DFT results

compound, symmetry, system, theory, remark, result
zinc-blende AlAs, -, "O substitutional on As (O_As), charge -1, O relaxed off the site, no free-carrier scattering, 1e20 defects/cm³", HSE06 (partly with r²SCAN force constants) + T-matrix and Boltzmann transport, the same calculation in r2SCAN missed its lab check on dopants that give free carriers, lattice thermal conductivity at 300 K with defect scattering from the mass difference only 60.0 W/mK
cubic BAs, -, "F interstitial defect (F_i), charge -1, no free-carrier scattering, 1e20 defects/cm³", HSE06 (partly with r²SCAN force constants) + T-matrix and Boltzmann transport, the same calculation in r2SCAN missed its lab check on dopants that give free carriers, LTC at 300 K with the defect modelled as massless and altering only the interatomic force constants 367 W/mK
cassiterite (SnO2), -, "Mg substitutional on Sn (Mg_Sn), charge -2, no free-carrier scattering, 1e20 defects/cm³, averaged over directions", r²SCAN + T-matrix and Boltzmann transport, this method missed its lab check on dopants that give free carriers; the defect's scattering is probably a little low, LTC at 300 K with the defect modelled solely by changes in interatomic force constants 37.3 W/mK
hexagonal GaN, -, "As substitutional on N (As_N), neutral, averaged over directions", HSE06 (partly with r²SCAN force constants) + T-matrix and Boltzmann transport, the same calculation in r2SCAN missed its lab check, "lattice thermal conductivity κ_L (300 K, 1e17 defects/cm³) 238 W/mK; phonon thermal conductivity at 300 K and a defect density of 1 × 10¹⁸ cm⁻³ 235 W/mK; lattice thermal conductivity at 300 K for a defect concentration of 1 × 10¹⁹ cm⁻³ 208 W/mK; lattice thermal conductivity at 300 K for a defect concentration of 1 × 10²⁰ cm⁻³ 127 W/mK; κ_L at 300 K with 1 × 10²¹ defects/cm³ 50.7 W/mK"
cubic C, Fd-3m, "Ni interstitial defect (Ni_i), neutral, 1e20 defects/cm³", r²SCAN + T-matrix and Boltzmann transport, this method missed its lab check, lattice contribution to thermal conductivity at 300 K including boundary scattering with L_b = 20 nm 57.9 W/mK; lattice contribution to thermal conductivity at 300 K including boundary scattering with L_b = 100 nm 140 W/mK; lattice contribution to thermal conductivity at 300 K including boundary scattering with L_b = 1000 nm 233 W/mK
zinc-blende BP, F-43m, "interstitial C, charge +1, 1 unpaired electron, no free-carrier scattering, 1e20 defects/cm³", HSE06 (partly with r²SCAN force constants) + T-matrix and Boltzmann transport, "the same calculation in r2SCAN missed its lab check on dopants that give free carriers; leaves out scattering by the defect's spin or reorientation; from a small supercell, whose images affect the defect strongly", LTC at 300 K with the defect modelled as massless and altering only the interatomic force constants 217 W/mK
wurtzite BeO, -, "Ga substitutional on Be (Ga_Be), charge +1, no free-carrier scattering, 1e20 defects/cm³", PBEsol (partly with r²SCAN force constants) + T-matrix and Boltzmann transport, the same calculation in r2SCAN missed its lab check on dopants that give free carriers; the defect's scattering is probably a little low, in-plane (⊥ c) lattice thermal conductivity at 300 K 178 W/mK; lattice thermal conductivity along the c axis at 300 K 188 W/mK
4H-SiC, -, "Zn substitutional on C (Zn_C), 4H polytype, hexagonal (h) C site, charge +1, 3 unpaired electrons, no free-carrier scattering, 1e20 defects/cm³, averaged over directions", HSE06 (partly with r²SCAN force constants) + T-matrix and Boltzmann transport, "the same calculation in r2SCAN missed its lab check on dopants that give free carriers; leaves out scattering by the defect's spin or reorientation; from a small supercell, whose images affect the defect strongly", lattice thermal conductivity at 300 K with defect scattering from the mass difference only 227 W/mK
rutile GeO2, P4_2/mnm, "vacancy on the O sublattice, charge +2, no free-carrier scattering, 1e20 defects/cm³, averaged over directions", r²SCAN + T-matrix and Boltzmann transport, this method missed its lab check on dopants that give free carriers; the defect's scattering is probably a little low; a lower structure may have been missed; this charge state may not be the stable one, lattice contribution to thermal conductivity at 300 K including boundary scattering with L_b = 20 nm 13.2 W/mK; lattice contribution to thermal conductivity at 300 K including boundary scattering with L_b = 100 nm 22.4 W/mK; lattice contribution to thermal conductivity at 300 K including boundary scattering with L_b = 1000 nm 33.6 W/mK
bixbyite In2O3, -, "vacancy on the O sublattice, charge +2, no free-carrier scattering, 1e20 defects/cm³", r²SCAN + T-matrix and Boltzmann transport, this method missed its lab check on dopants that give free carriers; the defect's scattering is probably a little low; the change in the bonds probably reaches beyond the atoms calculated; a lower structure may have been missed; this charge state may not be the stable one, lattice contribution to thermal conductivity at 300 K including boundary scattering with L_b = 20 nm 3.42 W/mK; lattice contribution to thermal conductivity at 300 K including boundary scattering with L_b = 100 nm 5.52 W/mK; lattice contribution to thermal conductivity at 300 K including boundary scattering with L_b = 1000 nm 9.20 W/mK
zinc-blende InP, -, "Ag substitutional on In (Ag_In), charge -2, no free-carrier scattering, 1e20 defects/cm³", PBEsol (partly with r²SCAN force constants) + T-matrix and Boltzmann transport, the same calculation in r2SCAN missed its lab check on dopants that give free carriers; the defect's scattering is probably a little low; the change in the bonds probably reaches beyond the atoms calculated, lattice contribution to thermal conductivity at 300 K including boundary scattering with L_b = 20 nm 3.65 W/mK; lattice contribution to thermal conductivity at 300 K including boundary scattering with L_b = 100 nm 8.11 W/mK; lattice contribution to thermal conductivity at 300 K including boundary scattering with L_b = 1000 nm 16.9 W/mK
wurtzite AlN, P63mc, "Mn on Al's site, charge +2, 2 unpaired electrons, no free-carrier scattering, 1e20 defects/cm³, averaged over directions", HSE06 (partly with r²SCAN force constants) + T-matrix and Boltzmann transport, the same calculation in r2SCAN missed its lab check on dopants that give free carriers; the defect's scattering is probably a little low; leaves out scattering by the defect's spin or reorientation, LTC at 300 K with the defect modelled solely by changes in interatomic force constants 251 W/mK
α-Al2O3, -, "As substitutional on Al (As_Al), charge +2, no free-carrier scattering, 1e20 defects/cm³, averaged over directions", r²SCAN + T-matrix and Boltzmann transport, this method missed its lab check on dopants that give free carriers, lattice thermal conductivity at 300 K with defect scattering from the mass difference only 33.8 W/mK
rock-salt MgO, -, "Al substitutional on Mg (Al_Mg), charge +1, no free-carrier scattering, 1e20 defects/cm³", PBEsol (partly with r²SCAN force constants) + T-matrix and Boltzmann transport, the same calculation in r2SCAN missed its lab check on dopants that give free carriers, lattice thermal conductivity at 300 K with defect scattering from the mass difference only 54.1 W/mK
zinc-blende AlP, -, "Sb substitutional on Al (Sb_Al), charge +2, no free-carrier scattering, 1e20 defects/cm³", r²SCAN + T-matrix and Boltzmann transport, this method missed its lab check on dopants that give free carriers; the defect's scattering is probably a little low, lattice contribution to thermal conductivity at 300 K including boundary scattering with L_b = 20 nm 10.4 W/mK; lattice contribution to thermal conductivity at 300 K including boundary scattering with L_b = 100 nm 19.7 W/mK; lattice contribution to thermal conductivity at 300 K including boundary scattering with L_b = 1000 nm 29.9 W/mK
rhombohedral ZnInGaO4, R3m, "Cr substitutional on Ga (Cr_Ga), ordered model, charge +1, 2 unpaired electrons, no free-carrier scattering, 1e20 defects/cm³, averaged over directions", PBEsol (partly with r²SCAN force constants) + T-matrix and Boltzmann transport, "the same calculation in r2SCAN missed its lab check on dopants that give free carriers; the defect's scattering is probably a little low; leaves out scattering by the defect's spin or reorientation; the real, disordered material conducts heat much less well", lattice contribution to thermal conductivity at 300 K including boundary scattering with L_b = 20 nm 5.21 W/mK; lattice contribution to thermal conductivity at 300 K including boundary scattering with L_b = 100 nm 9.32 W/mK; lattice contribution to thermal conductivity at 300 K including boundary scattering with L_b = 1000 nm 15.9 W/mK
diamond cubic Si, Fd-3m, "C interstitial defect (C_i), charge +1, 1 unpaired electron, no free-carrier scattering, 1e20 defects/cm³", PBEsol (partly with r²SCAN force constants) + T-matrix and Boltzmann transport, "the same calculation in r2SCAN missed its lab check on dopants that give free carriers; leaves out scattering by the defect's spin or reorientation; from a small supercell, whose images affect the defect strongly", LTC at 300 K with the defect modelled as massless and altering only the interatomic force constants 60.6 W/mK
zinc-blende GeSi, F-43m, "Pt substitutional on Si (Pt_Si), ordered model, neutral, 1e20 defects/cm³", r²SCAN + T-matrix and Boltzmann transport, "this method missed its lab check; may not be converged in the phonon mesh; rough, as its electronic state depends on the k-points; the real, disordered material conducts heat much less well; rough, as an atom is too loosely held to be harmonic", lattice thermal conductivity at 300 K with defect scattering from the mass difference only 41.2 W/mK; LTC at 300 K with the defect modelled solely by changes in interatomic force constants 24.7 W/mK
cubic BN, F-43m, "Hf substitutional on B (Hf_B), charge +1, no free-carrier scattering, 1e20 defects/cm³", r²SCAN + T-matrix and Boltzmann transport, this method missed its lab check on dopants that give free carriers, lattice thermal conductivity at 300 K with defect scattering from the mass difference only 318 W/mK
zinc-blende InAs, -, "H substitutional on As (H_As), charge +2, H relaxed off the site, like an interstitial beside a vacancy, no free-carrier scattering, 1e20 defects/cm³", r²SCAN + T-matrix and Boltzmann transport, this method missed its lab check on dopants that give free carriers; the defect's scattering is probably a little low; the host's gap nearly or wholly closes in this functional, lattice contribution to thermal conductivity at 300 K including boundary scattering with L_b = 20 nm 2.22 W/mK; lattice contribution to thermal conductivity at 300 K including boundary scattering with L_b = 100 nm 3.57 W/mK; lattice contribution to thermal conductivity at 300 K including boundary scattering with L_b = 1000 nm 5.40 W/mK
β-Si3N4, -, "Au substitutional on Si (Au_Si), charge -3, Au relaxed off the site, no free-carrier scattering, 1e20 defects/cm³, averaged over directions", r²SCAN + T-matrix and Boltzmann transport, this method missed its lab check on dopants that give free carriers; this method makes the pure crystal's conductivity far too high, lattice thermal conductivity at 300 K with defect scattering from the mass difference only 66.2 W/mK
cubic GaP, -, "O interstitial defect (O_i), neutral", r²SCAN + T-matrix and Boltzmann transport, "this method missed its lab check; rough, as an atom is too loosely held to be harmonic", "lattice thermal conductivity κ_L (300 K, 1e17 defects/cm³) 104 W/mK; phonon thermal conductivity at 300 K and a defect density of 1 × 10¹⁸ cm⁻³ 102 W/mK; lattice thermal conductivity at 300 K for a defect concentration of 1 × 10¹⁹ cm⁻³ 91.3 W/mK; lattice thermal conductivity at 300 K for a defect concentration of 1 × 10²⁰ cm⁻³ 54.4 W/mK; κ_L at 300 K with 1 × 10²¹ defects/cm³ 22.2 W/mK"
zinc-blende GaAs, -, "Sn substitutional on Ga (Sn_Ga), charge +1, no free-carrier scattering, 1e20 defects/cm³", HSE06 (partly with r²SCAN force constants) + T-matrix and Boltzmann transport, the same calculation in r2SCAN missed its lab check on dopants that give free carriers; the defect's scattering is probably a little low, LTC at 300 K with the defect modelled solely by changes in interatomic force constants 43.9 W/mK
β-Ga2O3, C2/m, "Hf substitutional on Ga (Hf_Ga), octahedral Ga site, charge +1, no free-carrier scattering, 1e20 defects/cm³, averaged over directions", PBEsol (partly with r²SCAN force constants) + T-matrix and Boltzmann transport, the same calculation in r2SCAN missed its lab check on dopants that give free carriers; the defect's scattering is probably a little low, LTC at 300 K with the defect modelled solely by changes in interatomic force constants 15.5 W/mK
wurtzite ZnO, P63mc, "Be on Zn's site, neutral, 1e20 defects/cm³, averaged over directions", PBEsol (partly with r²SCAN force constants) + T-matrix and Boltzmann transport, the same calculation in r2SCAN missed its lab check, lattice thermal conductivity at 300 K with defect scattering from the mass difference only 41.1 W/mK; LTC at 300 K with the defect modelled solely by changes in interatomic force constants 40.3 W/mK
diamond-cubic Ge, Fd-3m, "Cu interstitial defect (Cu_i), charge +1, no free-carrier scattering", r²SCAN + T-matrix and Boltzmann transport, "this method missed its lab check on dopants that give free carriers; rough, as an atom is too loosely held to be harmonic", "lattice thermal conductivity κ_L (300 K, 1e17 defects/cm³) 60.3 W/mK; phonon thermal conductivity at 300 K and a defect density of 1 × 10¹⁸ cm⁻³ 59.9 W/mK; lattice thermal conductivity at 300 K for a defect concentration of 1 × 10¹⁹ cm⁻³ 57.1 W/mK; lattice thermal conductivity at 300 K for a defect concentration of 1 × 10²⁰ cm⁻³ 43.7 W/mK; κ_L at 300 K with 1 × 10²¹ defects/cm³ 21.5 W/mK"